Crystal, Case, Method, Remark, Result
"transfer of PF2 from adsorbed Ru(PF2) to the Ru(0001) surface, leaving a Ru adatom", -, optB88-vdW//rev-vdW-DF2, the same calculation in rev-vdW-DF2 missed its lab check; the saddle has no imaginary mode on a rigid slab, transition-state energy relative to the adsorbed reactant 0.41 eV
the reaction CO* → C* + O* on Mo(110) precovered with 12.5 CO per nm², 1.12 nm² cell, RPBE//rev-vdW-DF2, "the barrier may be too high, as the path starts above the reactants' lowest state", "transition-state energy relative to the adsorbed reactant 1.91 eV; reverse activation energy relative to the separately adsorbed products 2.15 eV; Ea,app (from the gas-phase reactant) 1.95 eV; coverage-induced shift of the transition-state energy from its clean-surface value, both relative to the gas phase 2.37 eV"